Zr2GeSiO8 (space group P-4m2), +3% biaxial strain in the (100) plane by PET-OMat-S (machine-learned potential) -> energy relative to the unstrained cell 14.78 meV/atom, mean in-plane stress, positive in tension 3.308 GPa